DFT results

formula & space group & functional & result \\
\hline
La4N2SeS2 & C2/m & r2SCAN+rVV10 & bulk elastic modulus 43 GPa \\
orthorhombic SrSb2 & Cmm2 & r2SCAN+rVV10 & average Bader volume of Sr 20.1 Å^3; average Bader volume of Sb 37.5 Å^3 \\
orthorhombic CaPd2Zn10 & Fmmm & r2SCAN & Im ε_inter at ħω = 0.5 eV 167; Im ε_inter at ħω = 0.75 eV 78; Im ε_inter at ħω = 1 eV 49; Im ε_inter at ħω = 1.25 eV 29; Im ε_inter at ħω = 1.5 eV 19; Im ε_inter at ħω = 2 eV 12 \\
monoclinic Na2Mn2(C2O4)3·2H2O & P21/c & r2SCAN+U+rVV10 & electron effective mass along the b axis 22 m_0; electron effective mass in a direction tilted 10 degrees from the c axis 41 m_0 \\
trigonal Cs2NaAlBr6 & P-3m1 & r2SCAN+rVV10 shifted to the HSE06 gap & refractive index at 589 nm (E ⊥ c) 1.81; n (E ∥ c, λ = 589 nm) 1.80 \\
Fe5Co3 & I4/mmm & r2SCAN & elastic constant C11 392 GPa; elastic constant C12 87.5 GPa; elastic constant C13 147 GPa; elastic constant C33 314 GPa; elastic constant C44 148 GPa; elastic constant C66 88.8 GPa \\
orthorhombic ZnAl4S7 & Pmn21 & r2SCAN+rVV10 & average Bader volume of Zn 16.2 Å^3; average Bader volume of Al 5.2 Å^3; average Bader volume of S 33.7 Å^3 \\
monoclinic FrY5Te8 & C2/m & r2SCAN+rVV10 & volume 36.7 Å^3/atom \\